Simulation summary

We ran G0W0@ωB97X-D3(BJ)//ωB97X-D3(BJ) on gaseous Sn(iPr)(NMe2)2 (name: bis(dimethylamido)(isopropyl)tin) (remark: not checked against measurements) and found that its BE of occupied level 13 (levels counted from the highest, degeneracies grouped) is 13.4 eV, its BE of occupied level 14 (levels counted from the highest, degeneracies grouped) is 13.6 eV, its BE of occupied level 15 (levels counted from the highest, degeneracies grouped) is 13.9 eV, its BE of occupied level 16 (levels counted from the highest, degeneracies grouped) is 14.7 eV, its BE of occupied level 17 (levels counted from the highest, degeneracies grouped) is 14.8 eV and its BE of occupied level 18 (levels counted from the highest, degeneracies grouped) is 15.1 eV.
When gaseous Ta(NtBu)F3 (name: (tert-butylimido)trifluorotantalum) is calculated with G0W0@ωB97X-D3(BJ)//ωB97X-D3(BJ) (remark: not checked against measurements), the BE of occupied level 13 (levels counted from the highest, degeneracies grouped) is 22.6 eV, the BE of occupied level 14 (levels counted from the highest, degeneracies grouped) is 23.2 eV, the BE of occupied level 15 (levels counted from the highest, degeneracies grouped) is 27.0 eV and the BE of occupied level 16 (levels counted from the highest, degeneracies grouped) is 36.1 eV.
We ran G0W0@ωB97X-D3(BJ)//ωB97X-D3(BJ) on gaseous TaCl4(NEt2) (name: tetrachloro(diethylamido)tantalum) (remark: not checked against measurements) and found that its BE of occupied level 13 (levels counted from the highest, degeneracies grouped) is 15.2 eV, its BE of occupied level 14 (levels counted from the highest, degeneracies grouped) is 15.4 eV, its BE of occupied level 15 (levels counted from the highest, degeneracies grouped) is 17.0 eV, its BE of occupied level 16 (levels counted from the highest, degeneracies grouped) is 17.5 eV, its BE of occupied level 17 (levels counted from the highest, degeneracies grouped) is 19.8 eV and its BE of occupied level 18 (levels counted from the highest, degeneracies grouped) is 21.8 eV.
We ran G0W0@ωB97X-D3(BJ)//ωB97X-D3(BJ) on gaseous Zr(OMe)4(NCMe) (name: (acetonitrile)tetramethoxozirconium) (remark: not checked against measurements) and found that its BE of occupied level 13 (levels counted from the highest, degeneracies grouped) is 16.9 eV, its BE of occupied level 14 (levels counted from the highest, degeneracies grouped) is 18.2 eV, its BE of occupied level 15 (levels counted from the highest, degeneracies grouped) is 21.1 eV, its BE of occupied level 16 (levels counted from the highest, degeneracies grouped) is 25.8 eV, its BE of occupied level 17 (levels counted from the highest, degeneracies grouped) is 29.1 eV and its BE of occupied level 18 (levels counted from the highest, degeneracies grouped) is 29.6 eV.
We ran G0W0@ωB97X-D3(BJ)//ωB97X-D3(BJ) on gaseous Rh(CO)(N2) (name: carbonyl(dinitrogen)rhodium) (remark: not checked against measurements) and found that its BE of occupied level 13 (levels counted from the highest, degeneracies grouped) is 34.8 eV and its BE of occupied level 14 (levels counted from the highest, degeneracies grouped) is 35.6 eV.
We ran G0W0@ωB97X-D3(BJ)//ωB97X-D3(BJ) on gaseous GeCl2(NHMe2) (name: dichloro(dimethylamine)germanium) and found that its BE of occupied level 13 (levels counted from the highest, degeneracies grouped) is 18.3 eV.
When gaseous Zr(OiPr)3 (name: triisopropoxozirconium) is calculated with G0W0@ωB97X-D3(BJ)//ωB97X-D3(BJ) (remark: not checked against measurements), the BE of occupied level 13 (levels counted from the highest, degeneracies grouped) is 22.4 eV, the BE of occupied level 14 (levels counted from the highest, degeneracies grouped) is 24.1 eV, the BE of occupied level 15 (levels counted from the highest, degeneracies grouped) is 29.6 eV, the BE of occupied level 16 (levels counted from the highest, degeneracies grouped) is 35.4 eV and the BE of occupied level 17 (levels counted from the highest, degeneracies grouped) is 36.5 eV.
When gaseous BBr3(OMe2) (name: tribromo(dimethyl ether)boron) is calculated with G0W0@ωB97X-D3(BJ)//ωB97X-D3(BJ), the BE of occupied level 13 (levels counted from the highest, degeneracies grouped) is 19.4 eV.
When gaseous Se(OH)(OtBu) (name: (tert-butoxo)(hydroxo)selenium) is calculated with G0W0@ωB97X-D3(BJ)//ωB97X-D3(BJ), the BE of occupied level 13 (levels counted from the highest, degeneracies grouped) is 16.9 eV and the BE of occupied level 14 (levels counted from the highest, degeneracies grouped) is 18.5 eV.
We ran G0W0@ωB97X-D3(BJ)//ωB97X-D3(BJ) on gaseous Ge(hmds)2 (name: bis(bis(trimethylsilyl)amido)germanium) and found that its BE of occupied level 13 (levels counted from the highest, degeneracies grouped) is 14.3 eV, its BE of occupied level 14 (levels counted from the highest, degeneracies grouped) is 14.7 eV, its BE of occupied level 15 (levels counted from the highest, degeneracies grouped) is 15.0 eV, its BE of occupied level 16 (levels counted from the highest, degeneracies grouped) is 15.0 eV, its BE of occupied level 17 (levels counted from the highest, degeneracies grouped) is 16.1 eV and its BE of occupied level 18 (levels counted from the highest, degeneracies grouped) is 16.6 eV.
We ran G0W0@ωB97X-D3(BJ)//ωB97X-D3(BJ) on gaseous Mo(NtBu)Me (name: (tert-butylimido)(methyl)molybdenum) (remark: not checked against measurements) and found that its BE of occupied level 13 (levels counted from the highest, degeneracies grouped) is 13.3 eV, its BE of occupied level 14 (levels counted from the highest, degeneracies grouped) is 13.9 eV, its BE of occupied level 15 (levels counted from the highest, degeneracies grouped) is 15.2 eV, its BE of occupied level 16 (levels counted from the highest, degeneracies grouped) is 15.4 eV, its BE of occupied level 17 (levels counted from the highest, degeneracies grouped) is 17.6 eV and its BE of occupied level 18 (levels counted from the highest, degeneracies grouped) is 21.0 eV.
When gaseous HfCl3(NiPr2) (name: trichloro(diisopropylamido)hafnium) is calculated with G0W0@ωB97X-D3(BJ)//ωB97X-D3(BJ) (remark: not checked against measurements), the BE of occupied level 13 (levels counted from the highest, degeneracies grouped) is 14.6 eV, the BE of occupied level 14 (levels counted from the highest, degeneracies grouped) is 14.9 eV, the BE of occupied level 15 (levels counted from the highest, degeneracies grouped) is 15.3 eV, the BE of occupied level 16 (levels counted from the highest, degeneracies grouped) is 16.1 eV, the BE of occupied level 17 (levels counted from the highest, degeneracies grouped) is 17.0 eV and the BE of occupied level 18 (levels counted from the highest, degeneracies grouped) is 18.6 eV.
We ran G0W0@ωB97X-D3(BJ)//ωB97X-D3(BJ) on gaseous MoCp2(OH) (name: bis(cyclopentadienyl)(hydroxo)molybdenum) (remark: not checked against measurements) and found that its BE of occupied level 13 (levels counted from the highest, degeneracies grouped) is 13.3 eV, its BE of occupied level 14 (levels counted from the highest, degeneracies grouped) is 13.8 eV, its BE of occupied level 15 (levels counted from the highest, degeneracies grouped) is 14.1 eV, its BE of occupied level 16 (levels counted from the highest, degeneracies grouped) is 14.4 eV, its BE of occupied level 17 (levels counted from the highest, degeneracies grouped) is 17.6 eV and its BE of occupied level 18 (levels counted from the highest, degeneracies grouped) is 18.0 eV.
We ran G0W0@ωB97X-D3(BJ)//ωB97X-D3(BJ) on gaseous SiMeBr2 (name: dibromo(methyl)silicon) (remark: not checked against measurements) and found that its BE of occupied level 13 (levels counted from the highest, degeneracies grouped) is 24.1 eV and its BE of occupied level 14 (levels counted from the highest, degeneracies grouped) is 24.7 eV.
When gaseous MoCl2Br2 (name: dibromodichloromolybdenum) is calculated with G0W0@ωB97X-D3(BJ)//ωB97X-D3(BJ) (remark: not checked against measurements), the BE of occupied level 13 (levels counted from the highest, degeneracies grouped) is 13.3 eV, the BE of occupied level 14 (levels counted from the highest, degeneracies grouped) is 13.6 eV, the BE of occupied level 15 (levels counted from the highest, degeneracies grouped) is 13.8 eV, the BE of occupied level 16 (levels counted from the highest, degeneracies grouped) is 24.4 eV and the BE of occupied level 17 (levels counted from the highest, degeneracies grouped) is 25.2 eV.
When gaseous (SiMe2OMe)2O (name: 1,3-dimethoxytetramethyldisiloxane) is calculated with G0W0@ωB97X-D3(BJ)//ωB97X-D3(BJ), the BE of occupied level 13 (levels counted from the highest, degeneracies grouped) is 14.4 eV, the BE of occupied level 14 (levels counted from the highest, degeneracies grouped) is 14.6 eV, the BE of occupied level 15 (levels counted from the highest, degeneracies grouped) is 15.1 eV, the BE of occupied level 16 (levels counted from the highest, degeneracies grouped) is 15.5 eV, the BE of occupied level 17 (levels counted from the highest, degeneracies grouped) is 15.9 eV and the BE of occupied level 18 (levels counted from the highest, degeneracies grouped) is 16.3 eV.